According to r²SCAN, Ni9TiZrY (R3m, no. 160) has a density of 8.048 g cm⁻³, a mean NN distance of 2.465 Å, a lattice constant a of 4.800 Å, a c of 23.46 Å, an average distance d_avg from Zr to the 16 nearest atoms of 2.868 Å and an average distance d_avg from Ti to the 16 nearest atoms of 2.860 Å.